Calculated properties

formula & space group & case & theory & remark & result & measured \\
\hline
strontium orthogermanate & I4/mmm & (001) biaxial strain, ε = -1% & rigid-ion Morse (force field) & - & strain energy 1.729 meV per atom; average in-plane normal stress (+ tensile, − compressive) -2.172 GPa & - \\
Al$_{2}$Mn & P6/mmm & - & DFT (PBEsol) & not the ground state & lowest optical phonon frequency at Γ (imaginary shown as negative) -156.9 cm-1 & - \\
Sr$_{4}$BaN$_{2}$Te$_{2}$ & C2/m & - & DFT (PBEsol) & - & atomic volume 30 Å³/atom & - \\
AuAg$_{3}$TeSe & R3 & (0001) biaxial strain, ε = -0.8% & DFT (PBEsol) & without LO-TO splitting & highest phonon wavenumber at q = 0 (without LO–TO splitting) 191 cm-1 & - \\
Pt$_{5}$Pd$_{3}$B$_{4}$ & Cm & - & DFT-LDA & doubtful: it includes the strain energy of another functional's geometry & energy of mixing ΔE$_{mix}$ (reference states: Pd$_{2}$B and Pt$_{2}$B, both in space group Pnnm) -20.75 meV per atom & - \\
AuLaSO$_{2}$ & P2$_{1}$ & (001) biaxial strain, ε = -3.6% & HSE06 hybrid DFT & without LO-TO splitting & highest phonon wavenumber at q = 0 (without LO–TO splitting) 626 cm-1 & - \\
W$_{2}$VNb & F-43m & - & r2SCAN meta-GGA & - & atomic volume 16 Å³/atom & - \\
Au$_{3}$Sr$_{2}$Ge & R-3m & - & HSE06 hybrid DFT & without LO-TO splitting & highest phonon wavenumber at q = 0 (without LO–TO splitting) 144 cm-1 & - \\
PdSrP & P6$_{3}$/mmc & - & PET-OMAD-S (machine-learned potential) & - & compression modulus 77 GPa & - \\
Al$_{2}$GaY & P4/mmm & - & MACE-MPA-0 (machine-learned potential) & without LO-TO splitting & highest phonon wavenumber at q = 0 (without LO–TO splitting) 264 cm-1 & - \\
Cd$_{2}$Pt & Fm-3m & - & r²SCAN-L & doubtful & average DOS within approximately ±0.4 eV of the Fermi level 0.351 states/eV per atom & - \\
Mg$_{4}$S$_{3}$Te & R3m & - & LDA+U & - & atomic volume 24 Å³/atom & - \\
Cd$_{2}$MgTe$_{3}$ & Cmc2$_{1}$ & -0.75% [001] uniaxial strain & HSE06 hybrid DFT & - & calculated bandgap energy 2.2 eV & - \\
CsPdO6I & P312 & - & DFT (PBEsol) & - & lowest optical phonon frequency at Γ (imaginary shown as negative) 51.91 cm-1; mean clamped-ion dielectric constant 4.399; n$_{avg}$ (long-wavelength limit, mean over directions) 2.097 & - \\
GeSi$_{3}$ & R3m & - & DFT (PBEsol) & - & lowest optical phonon frequency at Γ (imaginary shown as negative) 69.23 cm-1 & - \\
2H-tungsten(IV) selenide & P6$_{3}$/mmc & -3% [0001] uniaxial strain, lateral dimensions fixed & GFN1-xTB (tight binding) & - & calculated smallest valence-to-conduction band gap at the same k-point 1.907 eV & unstrained WSe2 (2H, P63/mmc): smallest direct gap = 1.73 eV \\
ScAu5 & P-62m & - & PET-OMat-S (machine-learned potential) & - & lowest optical phonon frequency at Γ (imaginary shown as negative) 36.87 cm-1 & - \\
In$_{2}$C & P6$_{3}$/mmc & - & r2SCAN meta-GGA & - & atomic volume 19 Å³/atom & - \\
K$_{2}$Cs$_{2}$OBr$_{2}$ & I4/mmm & - & MS-B86bl & - & electron effective mass 0.43 mₑ & - \\
Ga$_{3}$InSb$_{4}$ & R3m & - & DFT-LDA & - & C44 26.42 GPa; VRH Poisson's ratio 0.269; empirically predicted hardness H$_{V}$ 4.303 GPa; polycrystalline longitudinal sound velocity 3.963 km s⁻¹; aggregate shear-wave velocity V$_{S}$ 2.227 km s⁻¹; elastic Debye temperature θ$_{D}$ 239.3 K & - \\
In$_{7}$PAs$_{6}$ & R3m & +2% [11-20] uniaxial strain, lateral dimensions fixed & r2SCAN meta-GGA & - & strain energy 3.551 meV per atom; stress along the uniaxial loading direction (positive for tension) 1.986 GPa & - \\
ZnGeTeO$_{6}$ & P312 & - & HSE06 hybrid DFT & - & calculated bandgap energy 3.9 eV & - \\
Cu$_{4}$RuTa & F-43m & - & MACE-MPA-0 (machine-learned potential) & - & E$_{form}$ 0.0 eV atom⁻¹ & - \\
Li$_{4}$Rb$_{4}$TeSe$_{3}$ & I4mm & - & WC & doubtful & hole effective mass m$_{h}$* harmonically averaged over directions 0.877 mₑ & - \\